Calculated properties

1. trigonal Pt2Al3 (P-3m1), Pt antisite on the Al site (PtAl), crystallographic orbit of multiplicity 1, site-symmetry group -3m.: r2SCAN + dilute-defect thermodynamics with r2SCAN vibrations (remark: not checked against measurements) log₁₀ of the thermal-equilibrium defect concentration per lattice site at 400 °C at exact stoichiometry -20.6, log10 of the equilibrium defect concentration per lattice site at 400 °C with 0.2 at.% excess Al -31.3, log10 of the equilibrium defect concentration per lattice site at 400 °C with 0.2 at.% excess Pt -6.8
2. trigonal Ni2Al3 (P-3m1), Al antisite on the Ni site (AlNi): PBEsol + dilute-defect thermodynamics with r2SCAN vibrations (remark: not checked against measurements) log₁₀ of the thermal-equilibrium defect concentration per lattice site at 400 °C at exact stoichiometry -4.3, log10 of the equilibrium defect concentration per lattice site at 400 °C with 0.2 at.% excess Al -2.7, log10 of the equilibrium defect concentration per lattice site at 400 °C with 0.2 at.% excess Ni -6.7
3. CaSi2 (R-3m), interstitial Si, Si-Si dumbbell on Si's site, oriented about ⟨010⟩: r2SCAN + dilute-defect thermodynamics with r2SCAN vibrations (remark: not checked against measurements) log₁₀ of the thermal-equilibrium defect concentration per lattice site at 400 °C at exact stoichiometry -15.2, log10 of the equilibrium defect concentration per lattice site at 400 °C with 0.2 at.% excess Ca -19.6, log10 of the equilibrium defect concentration per lattice site at 400 °C with 0.2 at.% excess Si -13.0
4. tetragonal Al3Nb (I4/mmm), Al vacancy defect (VAl), D0_22 phase, 2-fold Wyckoff position with site symmetry 4/mmm: r2SCAN + dilute-defect thermodynamics with r2SCAN vibrations (remark: this method missed its lab check on diffusion in compounds) log₁₀ of the thermal-equilibrium defect concentration per lattice site at 400 °C at exact stoichiometry -15.3, log10 of the equilibrium defect concentration per lattice site at 400 °C with 0.2 at.% excess Al -18.9, log10 of the equilibrium defect concentration per lattice site at 400 °C with 0.2 at.% excess Nb -12.6
5. hexagonal Al5W (P6322), Al vacancy defect (VAl), special position with point symmetry .2. and multiplicity 6: r2SCAN + dilute-defect thermodynamics with r2SCAN vibrations (remark: this method missed its lab check on diffusion in compounds) log₁₀ of the thermal-equilibrium defect concentration per lattice site at 400 °C at exact stoichiometry -10.1, log10 of the equilibrium defect concentration per lattice site at 400 °C with 0.2 at.% excess Al -11.4, log10 of the equilibrium defect concentration per lattice site at 400 °C with 0.2 at.% excess W -8.5
6. Ir (Fm-3m), Ir vacancy: r2SCAN + dilute-defect thermodynamics with r2SCAN vibrations (remark: this method missed its lab check on diffusion in compounds, but not in pure metals) log10 ceq (per lattice site) at 400 °C -11.1
7. tetragonal Ru2Al3 (I4/mmm), Al vacancy defect (VAl), site symmetry 4mm, multiplicity 4: PBEsol + dilute-defect thermodynamics with r2SCAN vibrations (remark: the same calculation in r2SCAN missed its lab check on diffusion in compounds; uses lower magnetic states in which it wasn't relaxed) log₁₀ of the thermal-equilibrium defect concentration per lattice site at 400 °C at exact stoichiometry -16.0, log10 of the equilibrium defect concentration per lattice site at 400 °C with 0.2 at.% excess Al -20.5, log10 of the equilibrium defect concentration per lattice site at 400 °C with 0.2 at.% excess Ru -11.4
8. Cu3Al (Pmmn), interstitial Al, in an open site, not as a dumbbell, lowest such form found, with the a axis shorter than b: PBEsol + dilute-defect thermodynamics with r2SCAN vibrations (remark: not checked against measurements) log₁₀ of the thermal-equilibrium defect concentration per lattice site at 400 °C at exact stoichiometry -24.9, log10 of the equilibrium defect concentration per lattice site at 400 °C with 0.2 at.% excess Al -24.5, log10 of the equilibrium defect concentration per lattice site at 400 °C with 0.2 at.% excess Cu -25.3
9. orthorhombic LuSi (Cmcm), Si vacancy defect (VSi): r2SCAN + dilute-defect thermodynamics with r2SCAN vibrations (remark: this method missed its lab check on diffusion in compounds) log₁₀ of the thermal-equilibrium defect concentration per lattice site at 400 °C at exact stoichiometry -15.1, log10 of the equilibrium defect concentration per lattice site at 400 °C with 0.2 at.% excess Lu -2.4, log10 of the equilibrium defect concentration per lattice site at 400 °C with 0.2 at.% excess Si -23.7
10. orthorhombic Rh2Si (Pnma), Rh interstitial (Rh_i), non-split, open-site interstitial, lowest E_f of those found: PBEsol + dilute-defect thermodynamics with r2SCAN vibrations (remark: not checked against measurements) log₁₀ of the thermal-equilibrium defect concentration per lattice site at 400 °C at exact stoichiometry -29.0, log10 of the equilibrium defect concentration per lattice site at 400 °C with 0.2 at.% excess Rh -26.1, log10 of the equilibrium defect concentration per lattice site at 400 °C with 0.2 at.% excess Si -33.9
11. tetragonal Mo5Si3 (I4/mcm), Si vacancy defect (VSi), Wyckoff site with multiplicity 8 and point symmetry m.2m: RPBE + dilute-defect thermodynamics with r2SCAN vibrations (remark: the same calculation in r2SCAN missed its lab check on diffusion in compounds) log₁₀ of the thermal-equilibrium defect concentration per lattice site at 400 °C at exact stoichiometry -14.8, log10 of the equilibrium defect concentration per lattice site at 400 °C with 0.2 at.% excess Mo -11.5, log10 of the equilibrium defect concentration per lattice site at 400 °C with 0.2 at.% excess Si -18.8
12. tetragonal Al3Zr (I4/mmm), Zr antisite on the Al site (ZrAl), Al3Zr-type (D0_23) structure, site symmetry 4mm, multiplicity 4: r2SCAN + dilute-defect thermodynamics with r2SCAN vibrations (remark: not checked against measurements) log₁₀ of the thermal-equilibrium defect concentration per lattice site at 400 °C at exact stoichiometry -12.0, log10 of the equilibrium defect concentration per lattice site at 400 °C with 0.2 at.% excess Al -23.6, log10 of the equilibrium defect concentration per lattice site at 400 °C with 0.2 at.% excess Zr -2.7